DFT results

1. InGaZnO₄ (P2/m), magnesium replacing zinc, Ga and Zn ordered in rows, charge 0, atom: Zn with 5 O at 1.97 to 2.36 Å, 3.2 Å from the defect: r²SCAN Bader charge of Zn (ground state) 1.33 e, change in the Bader charge of Zn (from the perfect crystal) 0.00 e